DFT results

| compound | space group | system | functional | density of states within about 0.4 eV of the Fermi level [states/eV per atom] |
|---|---|---|---|---|
| Pt₃RhZn₄ | P4/mmm | Mg_Zn center, 1 in 16 | r2SCAN | 0.235 |
| Al₂AsGaN₂ | P3m1 | neutral V_N center (site 1 of 4), 48-atom cell | LDA | 0.153 |